Computed values

harmonic transition-state theory on RPBE//rev-vdW-DF2 run on cleavage of Al(C2H5)Cl2* into Al(C2H5)Cl* and Cl* on the Al/Cu-terminated (101) surface of θ-phase CuAl2 finished: decadic logarithm of the forward rate coefficient in s⁻¹ at 200 °C = 12.5, decadic logarithm of the forward rate coefficient in s⁻¹ at 300 °C = 12.5, decadic logarithm of the forward rate coefficient in s⁻¹ at 400 °C = 12.6, base-10 logarithm of the per-site reverse rate constant in s⁻¹ at 300 °C and unit coverages = 12.0, log10 of the reactive sticking coefficient at 300 °C = -0.6
harmonic transition-state theory on r2SCAN+rVV10//rev-vdW-DF2 run on Ir(CH2CHCH2)3(a) → Ir(CH2CHCH2)2(CH2CHCH)(a) + H(a) on the Ir(111) surface with a preadsorbed oxygen density of 7.4 atoms/nm², 1.61 nm² of surface per periodic cell (remark: the same calculation in rev-vdW-DF2 missed its lab check on clean surfaces' barriers; the barrier may be too low, as DFT didn't follow the whole path; may be too fast, as any rise to the separated fragments isn't counted) finished: decadic logarithm of the forward rate coefficient in s⁻¹ at 200 °C = 5.2, decadic logarithm of the forward rate coefficient in s⁻¹ at 300 °C = 6.6, decadic logarithm of the forward rate coefficient in s⁻¹ at 400 °C = 7.6
harmonic transition-state theory on RPBE//rev-vdW-DF2 run on conversion of the ring species cyclo[C(CH2)CHCHCHCH]* to cyclo[C(CH)CHCHCHCH]* with release of H* onto Hf/N-terminated HfN(100) finished: decadic logarithm of the forward rate coefficient in s⁻¹ at 200 °C = -5.5, decadic logarithm of the forward rate coefficient in s⁻¹ at 300 °C = -2.3, decadic logarithm of the forward rate coefficient in s⁻¹ at 400 °C = -0.1, base-10 logarithm of the per-site reverse rate constant in s⁻¹ at 300 °C and unit coverages = 4.1, log10 of the reactive sticking coefficient at 300 °C = -2.5
harmonic transition-state theory on r2SCAN+rVV10//rev-vdW-DF2 run on the reaction Ti(N(CH3)2)4* → Ti(N(CH3)2)3* + N(CH3)2* on Si-terminated C54-TiSi2(111) precovered with 7.7 CH3 per nm², 1.82 nm² cell (remark: the same calculation in rev-vdW-DF2 missed its lab check on clean surfaces' barriers; the surface itself rearranges; the barrier may be too high, as the path starts above the reactants' lowest state; the layer rearranges into a higher form than its reference, and a lower one may exist; may be too fast, as any rise to the separated fragments isn't counted) finished: decadic logarithm of the forward rate coefficient in s⁻¹ at 200 °C = -15.4, decadic logarithm of the forward rate coefficient in s⁻¹ at 300 °C = -11.0, decadic logarithm of the forward rate coefficient in s⁻¹ at 400 °C = -7.9
harmonic transition-state theory on optB88-vdW//rev-vdW-DF2 run on reaction Ni(CH2CHCH2)(Cp)* → Ni(CH2CHCH)(Cp)* + H* on Ni/Si-terminated NiSi(111) precovered with 5.2 Cl per nm², 1.16 nm² of surface per periodic cell (remark: the same calculation in rev-vdW-DF2 missed its lab check on clean surfaces' barriers; the layer rearranges into a higher form than its reference, and a lower one may exist; the search may have missed a lower arrangement of the layer; the barrier may be too low, as DFT didn't follow the whole path; may be too fast, as any rise to the separated fragments isn't counted) finished: decadic logarithm of the forward rate coefficient in s⁻¹ at 200 °C = 4.9, decadic logarithm of the forward rate coefficient in s⁻¹ at 300 °C = 6.1, decadic logarithm of the forward rate coefficient in s⁻¹ at 400 °C = 6.9
harmonic transition-state theory on optB88-vdW//rev-vdW-DF2 run on the reaction ScCp3* → ScCp2* + (Cp)* on Al/Sc-terminated Al3Sc(111) precovered with 2.5 (Cp) per nm², 2.03 nm² cell (remark: the same calculation in rev-vdW-DF2 missed its lab check on clean surfaces' barriers; the surface itself rearranges; an adsorbed state may be short-lived; only an estimate, as no saddle converged; may be too fast, as any rise to the separated fragments isn't counted) finished: decadic logarithm of the forward rate coefficient in s⁻¹ at 200 °C = 5.9, decadic logarithm of the forward rate coefficient in s⁻¹ at 300 °C = 7.2, decadic logarithm of the forward rate coefficient in s⁻¹ at 400 °C = 8.1
harmonic transition-state theory on r2SCAN+rVV10//rev-vdW-DF2 run on reaction Ni(EtCp)2* + H* → Ni(EtCp)* + EtCpH* on Al-terminated Ni2Al3(10-11), EtCpH: 1-ethylcyclopentadiene (remark: the same calculation in rev-vdW-DF2 missed its lab check on barriers; the path may rise further; only an estimate, as no saddle converged) finished: log10 of the forward reaction rate per site in s⁻¹ at unit coverages and 200 °C = 1.2, log10 of the forward reaction rate per site in s⁻¹ at unit coverages and 300 °C = 3.2, log10 of the forward reaction rate per site in s⁻¹ at unit coverages and 400 °C = 4.6, base-10 logarithm of the per-site reverse rate constant in s⁻¹ at 300 °C and unit coverages = -23.1
harmonic transition-state theory on r2SCAN+rVV10//rev-vdW-DF2 run on HI* dissociation into H* and I* on PF3-covered Rh(111) (PF3 coverage 3.0 nm⁻²), 1.01 nm² of surface per periodic cell (remark: the same calculation in rev-vdW-DF2 missed its lab check on clean surfaces' barriers; the saddle is mainly another motion than the bond's breaking; the slab's lower magnetic state isn't used) finished: decadic logarithm of the forward rate coefficient in s⁻¹ at 200 °C = 12.3, decadic logarithm of the forward rate coefficient in s⁻¹ at 300 °C = 12.5, decadic logarithm of the forward rate coefficient in s⁻¹ at 400 °C = 12.6, base-10 logarithm of the per-site reverse rate constant in s⁻¹ at 300 °C and unit coverages = -5.1
harmonic transition-state theory on optB88-vdW//rev-vdW-DF2 run on dissociation of adsorbed N2H4 into 2 adsorbed NH2 on Mo(110) at an I precoverage of 6.2 nm⁻², 1.12 nm² cell (remark: the same calculation in rev-vdW-DF2 missed its lab check on clean surfaces' barriers; only an estimate, as no saddle converged) finished: decadic logarithm of the forward rate coefficient in s⁻¹ at 200 °C = 7.4, decadic logarithm of the forward rate coefficient in s⁻¹ at 300 °C = 8.5, decadic logarithm of the forward rate coefficient in s⁻¹ at 400 °C = 9.3, base-10 logarithm of the per-site reverse rate constant in s⁻¹ at 300 °C and unit coverages = -14.1
harmonic transition-state theory on optB88-vdW//rev-vdW-DF2 run on the reaction cyclo[C(CCH2)CHCHCHCH]* → cyclo[C(CCH2)CCHCHCH]* + H* on Co/Si-terminated CoSi2(110) (remark: the same calculation in rev-vdW-DF2 missed its lab check on barriers) finished: decadic logarithm of the forward rate coefficient in s⁻¹ at 200 °C = 8.4, decadic logarithm of the forward rate coefficient in s⁻¹ at 300 °C = 9.4, decadic logarithm of the forward rate coefficient in s⁻¹ at 400 °C = 10.1, base-10 logarithm of the per-site reverse rate constant in s⁻¹ at 300 °C and unit coverages = 7.1, log10 of the reactive sticking coefficient at 300 °C = 0.0
harmonic transition-state theory on optB88-vdW//rev-vdW-DF2 run on dissociation of SiH2I2* into SiHI2* and H* on the Si-terminated (112) surface of tetragonal WSi2 precovered with 14.5 Si/nm², 1.24 nm² of surface per periodic cell (remark: the same calculation in rev-vdW-DF2 missed its lab check on clean surfaces' barriers; the surface itself rearranges; the layer rearranges into a lower form than its reference; an adsorbed state may be short-lived; the search may have missed a lower arrangement of the layer) finished: decadic logarithm of the forward rate coefficient in s⁻¹ at 200 °C = 9.3, decadic logarithm of the forward rate coefficient in s⁻¹ at 300 °C = 9.8, decadic logarithm of the forward rate coefficient in s⁻¹ at 400 °C = 10.2
harmonic transition-state theory on r2SCAN+rVV10//rev-vdW-DF2 run on decomposition of adsorbed MoO2Br2 to adsorbed MoO2Br and adsorbed Br on silicon-terminated tetragonal MoSi2(112) with 6.5 preadsorbed bromine atoms per square nanometer, 1.24 nm² of surface per periodic cell (remark: the same calculation in rev-vdW-DF2 missed its lab check on clean surfaces' barriers; the surface itself rearranges; it may split as it lands; the layer has a lower arrangement that the search missed; no saddle, and the path may rise further; may be too fast, as any rise to the separated fragments isn't counted) finished: decadic logarithm of the forward rate coefficient in s⁻¹ at 200 °C = 3.5, decadic logarithm of the forward rate coefficient in s⁻¹ at 300 °C = 5.1, decadic logarithm of the forward rate coefficient in s⁻¹ at 400 °C = 6.2
harmonic transition-state theory on optB88-vdW//rev-vdW-DF2 run on the reaction Ru(acac)2(CO)2* + O* → Ru(acac)2(CO)* + CO2* on Ru(10-15), acac: acetylacetonate (remark: the same calculation in rev-vdW-DF2 missed its lab check on barriers; a lower path, on which other bonds change too, may exist; the barrier may be far too high, as the path may not begin at the reactant's lowest pose; only an estimate, as no saddle converged) finished: log10 of the forward reaction rate per site in s⁻¹ at unit coverages and 200 °C = -5.0, log10 of the forward reaction rate per site in s⁻¹ at unit coverages and 300 °C = -1.9, log10 of the forward reaction rate per site in s⁻¹ at unit coverages and 400 °C = 0.3, base-10 logarithm of the per-site reverse rate constant in s⁻¹ at 300 °C and unit coverages = -14.2
harmonic transition-state theory on r2SCAN+rVV10//rev-vdW-DF2 run on the reaction SiCH3* + H* → CH4* + Si* on Si-terminated Mo5Si3(110) (remark: the same calculation in rev-vdW-DF2 missed its lab check on barriers; a lower path, on which other bonds change too, may exist) finished: log10 of the forward reaction rate per site in s⁻¹ at unit coverages and 200 °C = -16.8, log10 of the forward reaction rate per site in s⁻¹ at unit coverages and 300 °C = -11.5, log10 of the forward reaction rate per site in s⁻¹ at unit coverages and 400 °C = -7.8, base-10 logarithm of the per-site reverse rate constant in s⁻¹ at 300 °C and unit coverages = -5.1
harmonic transition-state theory on optB88-vdW//rev-vdW-DF2 run on Zn(acac)* → Zn* + acac* on the Pt(111) surface, acac: acetylacetonate (remark: the same calculation in rev-vdW-DF2 missed its lab check on barriers) finished: decadic logarithm of the forward rate coefficient in s⁻¹ at 200 °C = 2.0, decadic logarithm of the forward rate coefficient in s⁻¹ at 300 °C = 4.0, decadic logarithm of the forward rate coefficient in s⁻¹ at 400 °C = 5.3, base-10 logarithm of the per-site reverse rate constant in s⁻¹ at 300 °C and unit coverages = 12.4
harmonic transition-state theory on RPBE//rev-vdW-DF2 run on conversion of Mo(OH)Cl4* and H* to MoCl4* and H2O* on the mixed Mo–N termination of β-Mo2N(001) (remark: only an estimate, as no saddle converged) finished: log10 of the forward reaction rate per site in s⁻¹ at unit coverages and 200 °C = -5.5, log10 of the forward reaction rate per site in s⁻¹ at unit coverages and 300 °C = -2.1, log10 of the forward reaction rate per site in s⁻¹ at unit coverages and 400 °C = 0.4, base-10 logarithm of the per-site reverse rate constant in s⁻¹ at 300 °C and unit coverages = 1.0